Calculated properties

Mn₂AlB₂ in P4/mbm by r2SCAN → manganese 3d occupation number per atom 6.0, manganese 3d band centre (filled states only, Fermi level at zero) -2.31 eV, aluminum 3p occupation number per atom 2.0, aluminum 3p band centre (filled states only, Fermi level at zero) -5.57 eV, boron 2p occupation number per atom 2.6, boron 2p band centre (filled states only, Fermi level at zero) -5.12 eV
IO₂ in P2₁/c by r²SCAN+rVV10 → iodine 5p occupation number per atom 2.7, barycentre of the filled part of the I 5p band referenced to the valence band edge Ev -4.80 eV, oxygen 2p occupation number per atom 4.8, barycentre of the filled part of the O 2p band referenced to the valence band edge Ev -3.58 eV
Cu3Se8 in R-3 by r2SCAN → copper 3d occupation number per atom 9.6, copper 3d band centre (filled states only, Fermi level at zero) -2.95 eV, selenium 4p occupation number per atom 4.3, selenium 4p band centre (filled states only, Fermi level at zero) -3.47 eV
C₂₁H₁₂Cl₂N₂O₃ in P1̄ by r²SCAN+rVV10 → carbon 2p occupation number per atom 2.7, barycentre of the filled part of the C 2p band referenced to the valence band edge Ev -4.96 eV, hydrogen 1s occupation number per atom 0.7, barycentre of the filled part of the H 1s band referenced to the valence band edge Ev -6.09 eV, oxygen 2p occupation number per atom 4.6, barycentre of the filled part of the O 2p band referenced to the valence band edge Ev -4.16 eV
Nb₄Mo₂Sn₃C₃ in C2/c by r2SCAN → tin 5p occupation number per atom 2.7, tin 5p band centre (filled states only, Fermi level at zero) -3.81 eV, carbon 2p occupation number per atom 3.1, carbon 2p band centre (filled states only, Fermi level at zero) -5.02 eV
ScZr₄Pd₅ in P4/mmm by r2SCAN → scandium 3d occupation number per atom 1.7, scandium 3d band centre (filled states only, Fermi level at zero) -2.50 eV, zirconium 4d occupation number per atom 2.9, zirconium 4d band centre (filled states only, Fermi level at zero) -2.36 eV, palladium 4d occupation number per atom 9.2, palladium 4d band centre (filled states only, Fermi level at zero) -3.80 eV
Y₂Ni₄CuSb₃ in P4̄m2 by r2SCAN → yttrium 4d occupation number per atom 2.2, yttrium 4d band centre (filled states only, Fermi level at zero) -2.62 eV, nickel 3d occupation number per atom 9.0, nickel 3d band centre (filled states only, Fermi level at zero) -1.92 eV, copper 3d occupation number per atom 9.8, copper 3d band centre (filled states only, Fermi level at zero) -2.88 eV
Y₂Sc₂C₂N in C2/m by r2SCAN → nitrogen 2p occupation number per atom 4.2, nitrogen 2p band centre (filled states only, Fermi level at zero) -3.46 eV
La₃Pd₂Sn₄ in C2/m by r2SCAN → lanthanum 5d occupation number per atom 2.0, lanthanum 5d band centre (filled states only, Fermi level at zero) -1.96 eV, lanthanum 4f occupation number per atom 0.2, lanthanum 4f band centre (filled states only, Fermi level at zero) -1.36 eV, palladium 4d occupation number per atom 9.3, palladium 4d band centre (filled states only, Fermi level at zero) -2.97 eV
NiMnSe₃ in R3̄ by r2SCAN → nickel 3d occupation number per atom 8.6, nickel 3d band centre (filled states only, Fermi level at zero) -2.54 eV, manganese 3d occupation number per atom 5.4, manganese 3d band centre (filled states only, Fermi level at zero) -3.43 eV, selenium 4p occupation number per atom 4.6, selenium 4p band centre (filled states only, Fermi level at zero) -3.39 eV
SrMg₂PtIn in I4mm by r2SCAN → platinum 5d occupation number per atom 9.5, platinum 5d band centre (filled states only, Fermi level at zero) -3.08 eV, indium 5s occupation number per atom 1.6, indium 5s band centre (filled states only, Fermi level at zero) -5.53 eV, indium 5p occupation number per atom 3.0, indium 5p band centre (filled states only, Fermi level at zero) -1.86 eV
TlCaInCl₆ in P3̄1c by r²SCAN+rVV10 → chlorine 3p occupation number per atom 5.5, barycentre of the filled part of the Cl 3p band referenced to the valence band edge Ev -1.84 eV
MnInAlS₄ in I4̄ by r2SCAN → manganese 3d occupation number per atom 5.3, barycentre of the filled part of the Mn 3d band referenced to the valence band edge Ev -2.31 eV, indium 5s occupation number per atom 0.9, barycentre of the filled part of the In 5s band referenced to the valence band edge Ev -6.40 eV, indium 5p occupation number per atom 1.5, aluminum 3p occupation number per atom 1.6
Ti₂NiSb₂ in P6₃/mmc by r2SCAN → antimony 5p occupation number per atom 3.8, antimony 5p band centre (filled states only, Fermi level at zero) -4.06 eV
Sc₂Ni₃Ge₄ in Cmce by r2SCAN → germanium 4p occupation number per atom 3.0, germanium 4p band centre (filled states only, Fermi level at zero) -3.79 eV
Mn₂AuN in P6₃/mmc by r2SCAN → manganese 3d occupation number per atom 5.4, manganese 3d band centre (filled states only, Fermi level at zero) -3.48 eV, gold 5d occupation number per atom 9.7, gold 5d band centre (filled states only, Fermi level at zero) -4.93 eV, nitrogen 2p occupation number per atom 4.5, nitrogen 2p band centre (filled states only, Fermi level at zero) -5.27 eV